DFT results

crystal  space group  system  functional  remark  result
a-InGaZnO<sub>4</sub> (low density, 5.53 g/cc)  -  O atom (of a hydroxyl; neighbours Ga at 1.88 Å (which has 4 O), In at 2.18 Å (5 O); H at 0.988 Å; 0.99 Å from the defect) at interstitial H (charge +1; as a hydroxyl; nearest metals Ga at 2.3 Å, In at 2.8 Å, In at 2.9 Å, In at 3.2 Å and In at 3.3 Å)  r2SCAN with a full core hole  such values missed their lab check; a learned potential made the glass  O K-edge XANES onset shift (same atom, with defect minus without) 1.80 eV; O K-edge absorption centroid shift relative to the same atom without the defect 0.94 eV
dissociation of adsorbed CH<sub>3</sub>CNCH<sub>3</sub> into adsorbed CH<sub>3</sub>CNCH<sub>2</sub> and H on the Al/Ir-terminated IrAl(110) surface  -  -  r2SCAN+rVV10//rev-vdW-DF2  the same calculation in rev-vdW-DF2 missed its lab check; a stray imaginary mode, so a lower structure may lie near  activation energy from the adsorbed reactant 1.25 eV
gaseous AlMe2(GeH3)  -  name: (germyl)dimethylaluminium  CCSD(T)//ωB97X-D3(BJ)  not checked against measurements  vertical ionization potential 9.27 eV; adiabatic IP 8.39 eV; adiabatic electron affinity (EA_a) 0.54 eV; negative-ion vertical detachment energy 1.30 eV
imidazole adsorbed on bare Ru(0001)  -  coverage 0.99 per nm², intact  r2SCAN+rVV10  -  E<sub>def</sub>,surf 0.26 eV; adsorbate contribution to the deformation energy 1.44 eV; ΔE<sub>int</sub> of the deformed adsorbate and slab -3.73 eV; ΔE<sub>c</sub>,nl on adsorption (nonlocal dispersion term) -0.59 eV
a free-standing (0001) film of 3 cation layers cut from wurtzite (P63mc) ZnO  -  2×2 cell, with 2 × (F⁻ added on the positive face and H⁺ added on the negative face) per 36 Å² cell  one-shot HSE06 on r2SCAN+rVV10 orbitals and geometries  not checked against measurements  surface energy per unit area (mean of both faces, relative to the crystal and free HF at 0 K) 0.3 J/m2; energy with respect to bulk wurtzite (P63mc) and gas-phase HF at 0 K 101.0 meV per cation
SbBr<sub>2</sub>(NH<sub>2</sub>) → SbBr(NH<sub>2</sub>) + Br (gas phase)  -  -  CCSD(T)//ωB97X-D3(BJ)  not checked against measurements  bond dissociation energy at 0 K 2.86 eV
gas-phase reaction Zr(NMe2)(OH)3 → Zr(NMe2)(OH)2 + OH  -  -  ωB97M-V//PBE0-D3(BJ)  not checked against measurements  bond dissociation energy at 298 K (as an enthalpy) 518.7 kJ/mol; ΔG<sub>r</sub> at 298 K and 1 bar 479 kJ/mol; ΔG<sub>r</sub> at 500 K and 1 bar 452 kJ/mol; ΔG<sub>r</sub> at 700 K and 1 bar 426 kJ/mol
barium monogermanide  Cmcm, No. 63  r2SCAN structure, axes c < a < b  r2SCAN + spin-orbit coupling  -  ⟨v<sub>F</sub>⟩ 4.92 ×10⁵ m/s
amorphous In-Ga-Zn oxide (In:Ga:Zn = 2:1:1)  -  O atom (bonded to 2 In, 1 Ga and 1 Zn; to 2 In and 1 Ga without the defect; 2.13 Å from the defect) at an O vacancy (charge 0; the missing O was bonded to 3 In and 1 Ga; nearest metals In at 1.5 Å, In at 1.9 Å, Ga at 2.4 Å, In at 2.8 Å and Zn at 3.2 Å)  LAK on r2SCAN geometries  such values missed their lab check; a learned potential made the glass; includes a lasting rearrangement of the glass  electric quadrupole coupling constant C_Q of the O-17 nucleus 4.05 MHz
V_O point defect at the 180° DW on (010) in o-HfO<sub>2</sub> (Pca2_1)  -  with the tetragonal pattern kept and the polar layers in register, charge +2, defect at (0.25, 0.75, 0.25) of the non-polar parent's cell, 3-fold O site, one defect per 53 Å² of wall, wall moving with oxygen staying in its cation tetrahedron  r2SCAN on r2SCAN+rVV10 geometries  not checked against measurements  energy barrier for moving the defect-free domain wall over the same wall area 0.282 eV
*PH<sub>2</sub> → *PH + *H on RuAl(100) (Al-terminated)  -  -  rev-vdW-DF2  not checked against measurements  ΔE<sub>r</sub> (each adsorbed species calculated separately) 0.01 eV
Si<sub>0.5</sub>Ge<sub>0.5</sub>(100)(2×1) with two H per dimer (one on each atom)  -  etch step (*GeH)(*Si)2SiF + HF(g) → (*Si)2SiF2 + *GeH2 (HF breaking the Si-Ge dimer bond), at the Si that starts bonded to F at 1.62, Si at 2.35, Si at 2.36 and Ge at 2.46 Å, whose 2.46 Å bond breaks, 1.22 nm² cell  r2SCAN+rVV10  one random arrangement of the alloy  length of the newly formed Si–F bond in the product 1.60 Å; length of the newly formed Ge–H bond in the product 1.52 Å
β-silicon nitride  P6<sub>3</sub>/m, No. 176  P<sub>Si</sub>-V<sub>N</sub> complex, in its lowest form at each charge  HSE06  not checked against measurements  relaxation volume at charge -3, Fermi level at the top of the valence band 8.9 Å³; relaxation volume ΔV<sub>rel</sub> of the -3 charge state, Fermi energy at the conduction band edge 2.3 Å³
gallium(III) nitride  -  B<sub>Ga</sub>-B<sub>Ga</sub> complex, charge +1, spin 1/2, about C1 symmetry, nucleus: Ga with 4 N at 1.93 to 2.00 Å, 2.0 Å from the atom with the most spin  r2SCAN on HSE06 geometries  the isotropic part lacks core polarization; in a test radical the isotropic part was over 25% off the all-electron value  gallium-69 contact hyperfine constant -99.3 MHz; ⁶⁹Ga anisotropic hyperfine parameter b (A∥ = a + 2b) -1.75 MHz
reaction CCCC* → 2 C2* on Si-terminated MnP-type RhSi(011) (axes b < a < c)  -  -  harmonic transition-state theory on RPBE//rev-vdW-DF2  -  log10(k<sub>f</sub>/s⁻¹) at 200 °C -11.4; log10(k<sub>f</sub>/s⁻¹) at 300 °C -7.2; log10(k<sub>f</sub>/s⁻¹) at 400 °C -4.3; lg(k<sub>rev</sub>/s⁻¹) at 300 °C, site-normalised, unit coverages 0.4
silicon  -  Al<sub>Si</sub>-Fe<sub>i</sub> complex, charge +1, spin 2, about Cs symmetry, nucleus: Si with 4 Si at 2.36 to 2.40 Å and 1 Fe at 2.90 Å, 2.9 Å from the atom with the most spin, mean of 2 alike  r2SCAN on HSE06 geometries  -  Voronoi atomic spin population ρ 0.002 electrons
Hf(OMe)4 adsorbed on bare Co(0001)  -  coverage 0.68 per nm², intact  vdW-DF2  the same calculation in r2SCAN+rVV10 missed its lab check; counts from the monomer, though the vapour can be largely dimers  adsorption energy E<sub>ads</sub> (negative = exothermic) -0.79 eV
gas-phase reaction TeMe(OtBu) → TeMe + OtBu  -  -  a collision-limit estimate on PBE0-D3(BJ)  not checked against measurements; spin-orbit coupling is treated only roughly  log10 of an upper bound on the high-pressure rate constant in s⁻¹ at 200 °C -4.1; log10 of an upper bound on the high-pressure rate constant in s⁻¹ at 300 °C -0.1; log10 of an upper bound on the high-pressure rate constant in s⁻¹ at 400 °C 2.7
Ge(100)-2×1 surface saturated with H–Ge–Ge–OH dimers, all oriented the same way within a row  -  Si atom (in SiH3; bonded to 3 H, and to O of the surface) of the adsorbed product of the step O-H* + SiH3(NiPr2) → O-SiH3* + HNiPr2, coverage 0.78 per nm²  r2SCAN on r2SCAN+rVV10 geometries  the product may have lower forms  Bader charge on Si in the ground state 2.78 e; QTAIM charge of Si in the presence of the core hole, including the hole's charge 2.15 e; gain in QTAIM electron population of the adsorbate due to the core hole (exaggerates the charge transfer) 0.33
the gas-phase dissociation AlCl(OiPr)⁺ (rearranged) → AlCl⁺ + OiPr  -  -  ωB97M-V//ωB97X-D3(BJ)  not checked against measurements  0 K dissociation energy 5.01 eV
individual W ad-atom on W(110) whose topmost layer has one in four atoms replaced by Cu  -  -  r2SCAN+rVV10  the added element's arrangement is assumed  energy change on swapping places with a surface atom -1.959 eV
dissociation of adsorbed CCHCHCHCC into adsorbed CHCHCHC and C2 on the Al-terminated Al<sub>3</sub>Ti(110) surface  -  -  r2SCAN+rVV10//rev-vdW-DF2  the same calculation in rev-vdW-DF2 missed its lab check; the barrier may be too low, as DFT didn't follow the whole path  activation energy from the adsorbed reactant 1.03 eV
lead sulphide  Fm-3m, No. 225  brittle cleavage parallel to the (100) crystallographic plane, cut between atomic planes 2.99 Å apart, with Pb and S outermost on both sides  r2SCAN  -  cohesive stress at a rigid separation of 0.15 Å 3.00 GPa; cohesive stress at a rigid separation of 0.3 Å 4.31 GPa; cohesive stress at a rigid separation of 0.45 Å 4.69 GPa; cohesive stress at a rigid separation of 0.6 Å 4.54 GPa; cohesive stress at a rigid separation of 0.8 Å 3.98 GPa; cohesive stress at a rigid separation of 1.05 Å 3.13 GPa
bare α-quartz SiO2(0001), closed by siloxane bridges  -  reaction HfCl4 → HfCl3* + Cl* (dissociative adsorption), 1.44 nm² cell  r2SCAN+rVV10  the saddle may be that of another motion  transition-state interatomic distance of the Hf–O bond made in the reaction 1.90 Å; transition-state interatomic distance of the Cl–Si bond made in the reaction 2.02 Å; d(Hf–Cl) at the TS (bond cleaved) 3.65 Å; d(O–Si) at the TS (bond cleaved) 3.80 Å; lower bound on ν‡ (imaginary mode, absolute value) 37 cm-1